Calculated properties

Task: estimate the r2SCAN + spin-orbit coupling result for C2H8Li2N8O8 (space group C2/c).
Answer: r2SCAN gap with the coupling 1.57 eV